Computed values

Pd12Ag3Cu (P4/mmm), neutral antisite silver on the palladium sublattice (Ag_Pd) (site 5 of 5), 32-atom supercell; r2SCAN meta-GGA; density of states within about 0.4 eV of the Fermi level 0.851 states/eV per atom
fluorite-type PtAl2 (Fm-3m); vdW-DF3-opt2; density of states within about 0.4 eV of the Fermi level 0.390 states/eV per atom
TaNbMoP3 (Amm2); r2SCAN meta-GGA; density of states within about 0.4 eV of the Fermi level 0.289 states/eV per atom
RuPtAgAl6 (P4mm); DFT (PBEsol); density of states within about 0.4 eV of the Fermi level 0.434 states/eV per atom
Ru6CoCuAl8 (P4/mmm); HSE06 hybrid DFT (remark: doubtful); density of states within about 0.4 eV of the Fermi level 0.333 states/eV per atom
Cr2FePt9 (P4/mmm); DFT (PBEsol); density of states within about 0.4 eV of the Fermi level 1.113 states/eV per atom; spin polarisation near the Fermi level 26.69 %; largest spin moment on one atom 3.335 μB
Ta2WAl (P4/mmm), neutral Al vacancy, 32-atom cell; HSE06 hybrid DFT; density of states within about 0.4 eV of the Fermi level 0.473 states/eV per atom
V3Au2 (I4/mmm); MS0; density of states within about 0.4 eV of the Fermi level 0.747 states/eV per atom
WC-type NbN (P-6m2), Mo substituting for Nb, 12.5% Mo; DFT (PBEsol); density of states within about 0.4 eV of the Fermi level 0.167 states/eV per atom
ZrSnS3Te (P3m1); r2SCAN meta-GGA; density of states within about 0.4 eV of the Fermi level 0.131 states/eV per atom
YbCu4In (F-43m), neutral antisite indium on the ytterbium sublattice (In_Yb), 24-atom supercell; HSE06 hybrid DFT; density of states within about 0.4 eV of the Fermi level 0.364 states/eV per atom
Ba2YMoO6 (Fm-3m); r2SCAN meta-GGA; density of states within about 0.4 eV of the Fermi level 0.391 states/eV per atom